## a regular C-C bond with added 2 H near the interface of SiO2 on the polar faces of 4H-SiC (model 4), 1.1 Å into the 4H-SiC from interface 1, the Si face, (0001), of 4H-SiC against SiO2
HSE results
remark: one site in one model; a metastable level; the passivant doesn't stay bonded at the defect; its depth differs with its charge; this method missed its lab check
ε(+2/+1) − E_VBM, 4H-SiC: 1.13 eV